DFT results

At the HSE06-D3(BJ)//r2SCAN+rVV10 with a ωB97M-V cluster correction level, the etch step (*O)3SiCl + HF(g) → (*O)2SiClF + *OH (HF breaking the Si-O back bond) on α-cristobalite SiO2(101) with 4.9 Cl per nm² (1.63 nm² cell) (remark: r2SCAN+rVV10 missed its lab check on barriers) shows an activation energy from the adsorbed state of 1.31 eV, a TS energy relative to isolated reactants of 1.11 eV, a ΔE‡_rev of 0.50 eV and an overall activation barrier ΔE‡ (largest uphill difference between any state and a subsequent one) of 1.31 eV.
At the rev-vdW-DF2//r2SCAN+rVV10 level, the etch step (*N)2(*NH)Si(OCH3) + HF(g) → (*N)2(*NH)SiF + CH3OH(g) (HF replacing OCH3) on β-Si3N4(0001) with 6.0 NH2 and 6.0 NH per nm² (1.50 nm² cell) (remark: r2SCAN+rVV10 missed its lab check on barriers) shows an activation energy from the adsorbed state of 1.93 eV.
At the HSE06-D3(BJ)//r2SCAN+rVV10 level, the etch step (*Si)GeH2Cl + H2O(g) → *SiH + GeH2Cl(OH)(g) (H2O breaking the last Ge-Si back bond) on Si(111), with one H on each top Si atom (1.15 nm² cell) (remark: r2SCAN+rVV10 missed its lab check on barriers; a lower path may exist) shows an activation energy from the adsorbed state of 1.85 eV, a TS energy relative to isolated reactants of 1.62 eV and a reverse barrier height measured from the adsorbed product state of 1.40 eV.
According to rev-vdW-DF2//r2SCAN+rVV10, the reaction SiH3Cl(g) → SiH3* + Cl* (dissociative adsorption; SiH3 goes to the Ge rest atom and Cl to the Ge adatom) at an adatom and the nearest rest atom (bare Ge and bare Ge) on clean Ge(111)-2×2 with adatoms (1.66 nm² cell) (remark: r2SCAN+rVV10 missed its lab check on barriers) has an activation energy from the adsorbed state of 0.40 eV, an E_TS relative to separated reactants of 0.08 eV, a backward reaction barrier of 0.84 eV and an E_a,overall (largest energy increase from any state to a later one) of 0.40 eV.